## rock salt CaO (Fm-3m), temperature: 600
Boltzmann equation in r2SCAN results
mean lattice thermal conductivity in r2SCAN at 600 K: 12.4 W/(m K)
lattice thermal conductivity in its worst direction at 600 K by the Boltzmann equation in r2SCAN: 12.35 W/(m K)
ratio of the best direction's lattice thermal conductivity to the worst's at 600 K by the Boltzmann equation in r2SCAN: 1.00
mean width of the phonons, as a share of their frequency, at 600 K by the Boltzmann equation in r2SCAN: 4.00 %
share of the lattice thermal conductivity that is tunnelling between modes at 600 K by the Boltzmann equation in r2SCAN: 2.00 %